First-principles data

Within TASK, C on O's site near the interface of amorphous Al2O3 on β-Ga2O3(-201) (0.8 Å into the β-Ga2O3 from interface 1) (remark: one site in one model; one charge is only metastable; the same calculation in HSE06 missed its lab check) is found to have an ε(-1/-2) above the β-Ga2O3 valence band maximum of 4.61 eV.
V_O near the a-SiO2/β-Ga2O3(010) interface (4.3 Å from interface 1 in a-SiO2, coordinated by 2 Si) was studied in r2SCAN meta-GGA (remark: one site in one model; a nearby site is lower; a lower state of another sort isn't counted; not converged with the cell's size; the same calculation in HSE06 missed its lab check), where its ε(+2/0) above the β-Ga2O3 valence band maximum equals 1.39 eV.